DFT results

clean TiN(100) surface, surface Ti atom (bonded to 5 N, and to C of the adsorbate; 0.1 Å above the adsorbate-free surface's top heavy atom; one of 2 alike) beside the adsorbed product of the step ZnEt* → Zn* + Et* (earlier: ZnEt2 dissociates at its bond to Et), surface coverage 0.86 nm⁻²
functional: r²SCAN+rVV10
remark: the product may have lower forms
distance from Ti to its nearest bonded N neighbour: 2.12 Å
longest Ti–N bond length: 2.27 Å
titanium–carbon bond distance to the adsorbate: 2.17 Å